Simulation summary

Calculations on a 2D sheet of Hf3S5Te [P31m] (1 layer) with LDA yield a calculated band gap of 0.79 eV.
With HSE06, we obtain for Sc2InN3 [Pmmn] a calculated band gap of 2.04 eV.
With LDA, we obtain for the (10-10) ZrTiSn surface [P-62m] (6.4 Å film) a calculated band gap of 0.00 eV.
Calculations on the (11-20) surface of Nb2CN [P63/mmc] (4.7 Å film) with HSE06 yield a calculated band gap of 0.00 eV.
Calculations on the (110) MnCo2Ga3 surface [P4/mmm] (3.9 Å film) with HSE06 yield a calculated band gap of 0.00 eV.
With r²SCAN, we obtain for the (001) Ni3Si4 surface [C2/m] (17.9 Å film) a calculated band gap of 0.00 eV.
With r²SCAN, we obtain for Ag4Cu3Al [R3m] a calculated band gap of 0.00 eV.
With r²SCAN, we obtain for a (10-10)-oriented slab of Sc3Ru2Ir (about 8 Å thick ({211} on the underlying cubic axes), with Rh for the outermost Ir) a calculated band gap of 0.00 eV.
Calculations on Zr5Ru [P4/mmm] with r2SCAN+D3(BJ) yield a calculated band gap of 0.00 eV.
Calculations on a (010)-oriented slab of Tl2Se5 (about 12 Å thick, with S for the outermost Se) with HSE06 yield a calculated band gap of 0.80 eV.
With PBEsol+DMFT, we obtain for a (010)-oriented slab of MnFe6Al5 (about 12 Å thick ({110} on the underlying cubic axes), with Mg for the outermost Al) a calculated band gap of 0.00 eV.
With HSE06, we obtain for BaPtMnGa [Cm] a calculated band gap of 0.00 eV.